{"formula": "Pca2₁ Hf0.5Zr0.5O2 with 3.12% Si on the cation sites", "case": "σ = 0, Zr16Hf15SiO64 SQS (one configuration), monodomain, direction 1 = longest axis, direction 3 = +P defined from the fluorite structure", "xc": "r2SCAN+rVV10", "clamped-ion e33 [C/m²]": 0.59, "internal-strain contribution to the piezoelectric constant e33 [C/m²]": -1.90, "clamped-ion component C33 of the elastic tensor [GPa]": 434}
{"formula": "wurtzite ZnO with Mg on 33.3% of the cation sites", "case": "(0001) film at -1% biaxial strain, one quasi-random Zn32Mg16O48 cell, single domain", "xc": "r2SCAN+rVV10", "clamped-ion e33 [C/m²]": -0.52, "internal-strain contribution to the piezoelectric constant e33 [C/m²]": 1.81, "clamped-ion component C33 of the elastic tensor [GPa]": 310}
{"formula": "yttrium-doped Hf0.5Zr0.5O2 in the polar Pca2_1 phase, Y on 12.5% of cation sites with compensating V_O on 3.12% of O sites", "case": "film orientation (111), biaxial strain 0%, alloy model: one Hf14Zr14Y4O62 SQS, domain state: single, tensor axes: 1 = long axis, 3 = P direction from the fluorite reference", "xc": "r2SCAN+rVV10", "clamped-ion e33 [C/m²]": 0.50, "internal-strain contribution to the piezoelectric constant e33 [C/m²]": -1.12, "clamped-ion component C33 of the elastic tensor [GPa]": 422}
{"formula": "wurtzite AlN with Ca on 4.17% of the cation sites and Hf on 4.17% of the cation sites", "case": "stress-free, one quasi-random Al44Ca2Hf2N48 cell, single domain", "xc": "r2SCAN+rVV10", "clamped-ion e33 [C/m²]": -0.45, "internal-strain contribution to the piezoelectric constant e33 [C/m²]": 2.17, "clamped-ion component C33 of the elastic tensor [GPa]": 442}
{"formula": "wurtzite Al0.67Sc0.33N with As on 2.08% of the anion sites", "case": "stress-free, one quasi-random Al32Sc16N47As cell, single domain", "xc": "r2SCAN+rVV10", "clamped-ion e33 [C/m²]": -0.49, "internal-strain contribution to the piezoelectric constant e33 [C/m²]": 2.89, "clamped-ion component C33 of the elastic tensor [GPa]": 362}
{"formula": "wurtzite GaN doped with 16.7% Sc on the cation sites", "case": "(0001) thin film under +2% biaxial strain, one quasirandom Ga40Sc8N48 supercell, monodomain state", "xc": "r2SCAN+rVV10", "clamped-ion e33 [C/m²]": -0.79, "internal-strain contribution to the piezoelectric constant e33 [C/m²]": 2.47, "clamped-ion component C33 of the elastic tensor [GPa]": 381}
{"formula": "wurtzite AlN with In on 25% of the cation sites", "case": "stress-free, one quasi-random Al36In12N48 cell, single domain", "xc": "r2SCAN+rVV10", "clamped-ion e33 [C/m²]": -0.55, "internal-strain contribution to the piezoelectric constant e33 [C/m²]": 1.91, "clamped-ion component C33 of the elastic tensor [GPa]": 435}
{"formula": "polar orthorhombic (space group No. 29) HfO2 co-substituted with Y (6.25% of cation sites) and Sc (6.25% of cation sites) plus compensating O-site vacancies (3.12% of O sites)", "case": "σ = 0, Hf28Y2Sc2O62 SQS (one configuration), monodomain, direction 1 = longest axis, direction 3 = +P defined from the fluorite structure", "xc": "r2SCAN+rVV10", "clamped-ion e33 [C/m²]": 0.53, "internal-strain contribution to the piezoelectric constant e33 [C/m²]": -1.60, "clamped-ion component C33 of the elastic tensor [GPa]": 439}
{"formula": "polar orthorhombic (space group No. 29) HfO2 co-substituted with Y (12.5% of cation sites) and Ce (6.25% of cation sites) plus compensating O-site vacancies (3.12% of O sites)", "case": "σ = 0, Hf26Y4Ce2O62 SQS (one configuration), monodomain, direction 1 = longest axis, direction 3 = +P defined from the fluorite structure", "xc": "r2SCAN+rVV10", "remark": "the polar phase is strongly distorted", "clamped-ion e33 [C/m²]": 0.38, "internal-strain contribution to the piezoelectric constant e33 [C/m²]": -0.88, "clamped-ion component C33 of the elastic tensor [GPa]": 443}
{"formula": "erbium-doped Hf0.5Zr0.5O2 in the polar Pca2_1 phase, Er on 6.25% of cation sites with compensating V_O on 1.56% of O sites", "case": "film orientation (001), biaxial strain -2%, alloy model: one Hf15Zr15Er2O63 SQS, domain state: single, tensor axes: 1 = long axis, 3 = P direction from the fluorite reference", "xc": "r2SCAN+rVV10", "clamped-ion e33 [C/m²]": 0.64, "internal-strain contribution to the piezoelectric constant e33 [C/m²]": -1.53, "clamped-ion component C33 of the elastic tensor [GPa]": 450}
{"formula": "polar o-Hf0.5Zr0.5O2 co-doped with cation-site La (6.25%) and anion-site F (3.12%)", "case": "σ = 0, Hf15Zr15La2O62F2 SQS (one configuration), monodomain, direction 1 = longest axis, direction 3 = +P defined from the fluorite structure", "xc": "r2SCAN+rVV10", "clamped-ion e33 [C/m²]": 0.60, "internal-strain contribution to the piezoelectric constant e33 [C/m²]": -2.15, "clamped-ion component C33 of the elastic tensor [GPa]": 425}
{"formula": "wurtzite AlN doped with 16.7% Sc on the cation sites", "case": "(0001) thin film under +2% biaxial strain, one quasirandom Al40Sc8N48 supercell, monodomain state", "xc": "r2SCAN+rVV10", "clamped-ion e33 [C/m²]": -0.36, "internal-strain contribution to the piezoelectric constant e33 [C/m²]": 2.93, "clamped-ion component C33 of the elastic tensor [GPa]": 381}